Simulation summary

- NaCl-type radium oxide: TPSS (remark: doubtful: it includes the strain energy of another functional's geometry) formation energy -2.36 eV atom⁻¹